First-principles data

Calculations on MnFePt<sub>2</sub> (space group I-4m2) with HSE06 yield a ΔE<sub>f</sub> of -0.57 eV/atom. With r²SCAN, we obtain for AgTl<sub>4</sub>AlSe<sub>8</sub> (space group P-42m) a ΔE<sub>f</sub> of -0.38 eV/atom. Calculations on Mg<sub>6</sub>In<sub>2</sub>N (space group Fm-3m) with PET-OMat-S (machine-learned potential) yield a ΔE<sub>f</sub> of -0.27 eV/atom. Calculations on Mn4CoPd (space group P4/mmm) with r²SCAN (remark: doubtful: it relaxed to a cell whose proportions differ from the given one's by over 8%) yield a ΔE<sub>f</sub> of -0.12 eV/atom. With SevenNet-0 (machine-learned potential), we obtain for Sr<sub>3</sub>Ca<sub>3</sub>SnS<sub>8</sub> (space group R-3m) a ΔE<sub>f</sub> of -1.79 eV/atom. Calculations on Ag<sub>2</sub>TeI<sub>6</sub> (space group P-31m) with r²SCAN+D3(BJ) yield a ΔE<sub>f</sub> of -0.44 eV/atom. Calculations on Pd<sub>2</sub>Cl<sub>5</sub>F<sub>3</sub> (space group Cm) with PET-MAD-S 1.6 (machine-learned potential) yield a ΔE<sub>f</sub> of -0.75 eV/atom. With AM05, we obtain for Sr<sub>2</sub>CuCoSi<sub>2</sub> (space group P-4m2) (remark: doubtful: it includes the strain energy of another functional's geometry) a ΔE<sub>f</sub> of -0.34 eV/atom. Calculations on AgGaSnS4 (space group I-4) with PET-OMAD-S (machine-learned potential) yield a ΔE<sub>f</sub> of -0.45 eV/atom. Calculations on Zr<sub>3</sub>Co<sub>6</sub>Al<sub>2</sub>In (space group Immm) with r²SCAN+rVV10 yield a ΔE<sub>f</sub> of -0.43 eV/atom. Calculations on BaPtZnAl<sub>2</sub> (space group I4mm) with vdW-DF-C09 yield a ΔE<sub>f</sub> of -0.59 eV/atom. With mBEEF, we obtain for In2SnGeTe4 (space group P2/m) (remark: doubtful: it includes the strain energy of another functional's geometry) a ΔE<sub>f</sub> of -0.19 eV/atom. Calculations on In<sub>4</sub>SSe<sub>3</sub>Te<sub>2</sub> (space group R3m) with r²SCAN (remark: doubtful: it includes the strain energy of another functional's geometry) yield a ΔE<sub>f</sub> of -0.54 eV/atom. With HSE06, we obtain for VPdSi (space group P6<sub>3</sub>/mmc) a ΔE<sub>f</sub> of -0.68 eV/atom. With GGA-PBEsol, we obtain for Ta2Ti3Ge (space group R-3m) a ΔE<sub>f</sub> of -0.15 eV/atom. Calculations on LaRhAu<sub>2</sub> (space group I4/mmm) with r²SCAN yield a ΔE<sub>f</sub> of -0.62 eV/atom. Calculations on Zr<sub>4</sub>TiCu (space group P4/mmm) with optB88-vdW yield a ΔE<sub>f</sub> of -0.03 eV/atom. Calculations on Cs2RbCl3 (space group P-3m1) with mBEEF yield a ΔE<sub>f</sub> of -2.26 eV/atom. With r²SCAN-L, we obtain for Cd2Hg2SSe3 (space group Pm) a ΔE<sub>f</sub> of -0.44 eV/atom. Calculations on Sc<sub>3</sub>N<sub>2</sub> (space group R-3m) with r²SCAN+SOC (remark: doubtful: it includes the strain energy of another functional's geometry) yield a ΔE<sub>f</sub> of -1.74 eV/atom. With SevenNet-l3i5 (machine-learned potential), we obtain for LuRu<sub>3</sub>B (space group Pm-3m) a ΔE<sub>f</sub> of -0.35 eV/atom. With HSE06, we obtain for AlPt2Ga (space group I4/mmm) (remark: doubtful: it includes the strain energy of another functional's geometry) a ΔE<sub>f</sub> of -0.86 eV/atom. With GGA-PBEsol, we obtain for SrMg2PtPb (space group I4mm) a ΔE<sub>f</sub> of -0.51 eV/atom. Calculations on InGeSbI<sub>6</sub> (space group P312) with r²SCAN yield a ΔE<sub>f</sub> of -0.53 eV/atom.